DFT results

LaAg$_{2}$ (P6/mmm, hexagonal), on the lattice of LaZn2 by DFT-PBEsol => minimum optical phonon frequency ω$_{min}$ at the Γ point (imaginary modes negative) 74.78 cm-1
Ga$_{3}$P$_{2}$As (P3m1, trigonal) by GFN1-xTB (tight binding) => minimum optical phonon frequency ω$_{min}$ at the Γ point (imaginary modes negative) 53.67 cm-1
CoTiF$_{6}$ (Fm-3m, cubic), -3% biaxial strain in the (001) plane by DFT-r2SCAN (remark: not the ground state) => largest atomic spin magnetic moment 2.573 μB, average in-plane stress (σ$_{xx}$ + σ$_{yy}$)/2 (tensile > 0) -9.163 GPa
ordered Si$_{0.5}$Ge$_{0.5}$ (R3m, rhombohedral), on the lattice of SiSn by DFT-PBE => calculated band-gap energy 0.00 eV; vs measured: Si0.5Ge0.5 (alloy, amorphous): optical gap = 1.45 eV (film, hydrogenated a-Si,Ge:H, about 50 at.% Ge, glow discharge, Tauc plot)
PtCo2NiB4 (Pm), -1.5% biaxial strain in the (100) plane by DFT-r2SCAN => volume per atom 8.4 Å^3/atom
zircon-type ScPO$_{4}$ (I4$_{1}$/amd, tetragonal), +0.75% uniaxial strain along [110] by DFT-PBEsol (remark: doubtful) => electron effective mass m* 2.36 mₑ
Hf$_{2}$NbTi$_{2}$C$_{5}$ (R3m, rhombohedral), -0.75% biaxial strain in the (0001) plane by DFT-r2SCAN => N(E) within ~0.2 eV of E$_{F}$ 0.213 states/eV per atom, E$_{strain}$ 2.455 meV/atom, average in-plane stress (σ$_{xx}$ + σ$_{yy}$)/2 (tensile > 0) -4.559 GPa
Pb2SbNbO6 (Amm2) by MACE-MPA-0 (machine-learned potential) => enthalpy of formation -1.79 eV atom⁻¹
GaAlAsP (Pm, monoclinic), -1.5% uniaxial strain along [010] by optB88-vdW => directionally averaged hole effective mass (harmonic mean) 0.225 mₑ
SnPbSeTe (P4/mmm, tetragonal) by DFT-PBEsol (remark: doubtful: it includes the strain energy of another functional's geometry) => enthalpy of formation -0.35 eV atom⁻¹
In$_{6}$P$_{5}$As (Cm, monoclinic) by DFT-PBEsol => cell parameter a 7.229 Å, lattice constant b 12.52 Å, lattice parameter c 7.229 Å, ρ$_{calc}$ 4.945 g/cm3, ⟨d$_{NN}$⟩ 2.547 Å, conventional unit cell angle β 109.5 deg
Mn$_{2}$PtPd (P4/mmm, tetragonal) by DFT-r2SCAN (remark: not the ground state) => calculated band-gap energy 0.00 eV
ZnSnSeTe (R3m) by SevenNet-l3i5 (machine-learned potential) (remark: doubtful: it relaxed to a cell whose proportions differ from the given one's by over 8%) => volume per atom 29.2 Å^3/atom
Nb$_{3}$CN$_{2}$ (P-6m2, hexagonal) by revPBE => calculated band-gap energy 0.00 eV
CdHg3Zn2O6 (P3m1) by BLYP => volume per atom 16.8 Å^3/atom
ordered Sc$_{0.5}$In$_{0.5}$N (R-3m, rhombohedral) by DFT-r2SCAN => C13 97.07 GPa, C33 393.4 GPa, C44 107.8 GPa
2H-WSe$_{2}$ by DFT (LDA) => minimum optical phonon frequency ω$_{min}$ at the Γ point (imaginary modes negative) 24.69 cm-1, direction-averaged optical dielectric constant 12.90, static refractive index n(0) averaged over directions 3.591; vs measured: refractive index = 4.5 (at 589 nm, only one index listed)
ordered Hf$_{0.4}$Ti$_{0.6}$N (Immm, orthorhombic), +0.8% biaxial strain in the (001) plane by DFT-PBEsol => volume per atom 10.3 Å^3/atom
CaSrTi$_{2}$O$_{6}$ (Pmm2, orthorhombic), -1.5% biaxial strain in the (001) plane, other dimensions held by DFT-PBE (remark: doubtful) => directionally averaged hole effective mass (harmonic mean) 1.317 mₑ
ordered Hf$_{0.75}$Ti$_{0.25}$Si$_{2}$ (C222, orthorhombic), +3% biaxial strain in the (001) plane, other dimensions held by DFT-PBE => N(E) within ~0.4 eV of E$_{F}$ 0.361 states/eV per atom, E$_{strain}$ 29.49 meV/atom, average in-plane stress (σ$_{xx}$ + σ$_{yy}$)/2 (tensile > 0) 9.354 GPa
NiCl$_{2}$, free-standing 2D crystal by DFT-PBE => conduction band minimum below the vacuum level 5.43 eV
alpha-WSi$_{2}$, -3% uniaxial strain along [100], other dimensions held by DFT-PBEsol => ⟨d$_{NN}$⟩ 2.582 Å, shortest Si–neighbor distance in the first coordination shell 2.582 Å, maximum first-shell bond length around silicon 2.612 Å
low-cristobalite AlPO4 (C2221) by SCAN => calculated smallest valence-to-conduction band gap at the same k-point 6.230 eV
K2AgI3 (P-3m1) by DFT-r2SCAN => calculated smallest valence-to-conduction band gap at the same k-point 3.149 eV
CuAlF$_{4}$ (Cmmm, orthorhombic) by DFT-PBE => enthalpy of formation -2.60 eV atom⁻¹
ZnTiO$_{3}$ (Pm-3m, cubic), at 8 GPa by rigid-ion Morse (force field) => minimum optical phonon frequency ω$_{min}$ at the Γ point (imaginary modes negative) -135.8 cm-1
Fe$_{5}$Pt$_{2}$Ni$_{3}$ (P2/m, monoclinic), at 4 GPa by PET-OMat-S (machine-learned potential) => volume per atom 11.7 Å^3/atom
SrMnOS (R3m), at 4 GPa by DFT-PBE => volume per atom 17.3 Å^3/atom
Ga$_{5}$P$_{2}$As$_{2}$Sb (I-4m2, tetragonal) by MACE-MPA-0 (machine-learned potential) => enthalpy of formation -0.32 eV atom⁻¹
WGeSiO$_{6}$ (P2, monoclinic) by DFT-PBEsol (remark: doubtful: it includes the strain energy of another functional's geometry) => enthalpy of formation -1.79 eV atom⁻¹
GeSe, sheet, +1.5% biaxial strain in its plane by DFT-PBEsol => E$_{strain}$ 3.337 meV/atom, average in-plane stress σ$_{2D}$ (+ tensile, − compressive) 0.980 N/m
YIn$_{5}$N$_{6}$ (P2/m, monoclinic) by DFT (LDA) (remark: doubtful: it includes the strain energy of another functional's geometry) => enthalpy of formation -0.35 eV atom⁻¹